| Crystal | Symmetry | Functional | Calculated bandgap energy [eV] |
|---|---|---|---|
| BaCaSnCl6 | P-31c, trigonal | r²SCAN+rVV10 | 4.15 |
| Na4Mn2(P2O7)F6 | P2/c, monoclinic | HSE | 3.35 |